Calculated properties

(101) Cu8Co surface in I4/mmm, 9.7 Å thick film by DFT-PBEsol -> work function φ 4.65 eV
(010) InAuPt2La3Mg2 surface in Amm2, 13.2 Å thick film by AM05 -> work function φ 1.88 eV
(110) SnAg4 surface in I4/m, 4.6 Å thick film by DFT-r2SCAN -> work function φ 3.95 eV
(110) AlIrNbLi surface in F-43m, 4.3 Å thick film by r2SCAN+SOC -> work function φ 3.85 eV
(100) La3Si2C2 surface in I4/mmm, 3.8 Å thick film by DFT-r2SCAN -> work function φ 2.30 eV
MnRh5In4 in P4/mmm, (110) surface, 4.5 Å film by DFT-r2SCAN -> work function φ 4.51 eV
YTi2Ir2, (100) film, about 8 Å thick (on the ordered crystal's own axes) by DFT-PBEsol -> work function φ 3.89 eV
IrPtGe4, (110) film, about 8 Å thick by TM -> work function φ 4.80 eV
Y3AlSe2, (001) film, about 13 Å thick (on the ordered crystal's own axes), with Sc for the outermost Y by DFT-HSE06 -> work function φ 3.14 eV
(0001) ZrHf3Mg3 surface in P6_3/m, 12.3 Å thick film by DFT-PBEsol -> work function φ 4.09 eV
Ge2SeTe, Li substituting for Ge (3-fold site) in a sheet, 25% Li by SG4 (remark: doubtful) -> work function φ 4.25 eV
(11-20) Cu2NiBa surface in R3m, 4.2 Å thick film by DFT-PBEsol -> work function φ 3.50 eV